Calculated properties

[HSE06] beta-Si3N4 [P63/m, hexagonal], chromium replacing silicon (Cr_{Si}), 1-in-12 replacement (remark: doubtful): calculated widest gap in the density of states around E_F = 2.672 eV; vs experiment: undoped Si3N4 (amorphous): band gap 5.0 eV (approximate value)